DFT results

[HSE06 hybrid DFT] tetragonal TiTaVO6 [P42nm, No. 102]: calculated direct gap Eg^dir = 2.60 eV
[HSE06 hybrid DFT] rhombohedral Sc3IrO6 [R-3, No. 148]: calculated direct gap Eg^dir = 3.88 eV
[HSE06 hybrid DFT] orthorhombic MnCoP4 [P21212, No. 18]: calculated direct gap Eg^dir = 0.38 eV
[HSE06 hybrid DFT] monoclinic Nb2SiTe4 [P21/c, No. 14]: calculated direct gap Eg^dir = 0.67 eV
[HSE06+D3] As2Te2Se [R-3m]: calculated direct gap Eg^dir = 1.12 eV, calculated Eg (with SOC) = 0.66 eV, D_calc = 6.05 g/cm³, energy relative to competing phases = 38 meV atom⁻¹ [experiment: As2Te2Se (amorphous): optical gap 0.89 eV (optical absorption edge)]
[HSE06 hybrid DFT] rhombohedral Sb2Se3: calculated direct gap Eg^dir = 0.33 eV [experiment: Sb2Se3 (Pnma): smallest direct gap 1.22 eV]
[r²SCAN+U] monoclinic KAlV3O8 [Cm, No. 8]: calculated direct gap Eg^dir = 1.17 eV
[HSE06+D3] hexagonal CeOCl2 [P63/mmc, No. 194]: calculated direct gap Eg^dir = 2.69 eV, calculated Eg (with SOC) = 2.43 eV, D_calc = 4.65 g/cm³, energy relative to competing phases = 78 meV atom⁻¹